amorphous In-Zn oxide (In:Zn = 1:3), Zn atom (bonded to 3 O and 1 H; to 4 O without the defect; 1.94 Å from the defect) at an O vacancy holding two H (charge +2; as one H on metal and a hydroxyl; the missing O was bonded to 1 In and 3 Zn; nearest metals In at 1.9 Å, Zn at 2.2 Å, Zn at 2.2 Å, Zn at 2.3 Å and In at 3.3 Å)
functional: r2SCAN meta-GGA
remark: such values missed their lab check; a learned potential made the glass
⁶⁷Zn NMR quadrupolar coupling parameter C_Q: 34.0 MHz
quadrupolar asymmetry parameter ηQ: 0.20

amorphous gallium-zinc oxide (1:2 Ga:Zn), Zn atom (neighbours O at 1.99, 2.02 and 2.04 Å; H at 1.58 Å; nearest metal Zn at 2.80 Å; 1.58 Å from the defect) at interstitial H (charge -1; as H on metal; nearest metals Zn at 1.6 Å, Zn at 1.8 Å, Ga at 3.2 Å, Ga at 3.4 Å and Zn at 3.5 Å)
functional: r2SCAN meta-GGA
remark: such values missed their lab check; a learned potential made the glass; usually not the lowest form at this charge; includes a lasting rearrangement of the glass
⁶⁷Zn NMR quadrupolar coupling parameter C_Q: 29.2 MHz
quadrupolar asymmetry parameter ηQ: 0.66